Calculated properties

When C on N's site in wurtzite AlN (P63mc) (net spin 1 μB at charge +4 and 0 μB at charge +3) is calculated with HSE06 (remark: it has rearranged away from the named sites; one charge is never the lowest (negative U); an unsure charge correction), the configuration coordinate displacement ΔQ for the +4/+3 transition is 2.64 amu^½ Å and the largest atomic displacement between the +4 and +3 charge states is 0.37 angstrom.

We ran HISS + one-dimensional multiphonon theory with HSE06 coupling on C on O's site next to interstitial H in monoclinic HfO2 (P21/c) (on the O site with 4 Hf neighbours at a mean 2.20 Å, net spin 1 μB at charge 0 and 0 μB at charge -1, in a metastable form at charge 0) (remark: one charge is never the lowest (negative U); the host also self-traps holes; other routes probably dominate; such values missed their lab check badly, and real capture can be far faster) and found that its σp(T = 300 K) for direct multiphonon capture of a hole at a defect of charge -1 is 9.1e-24 cm².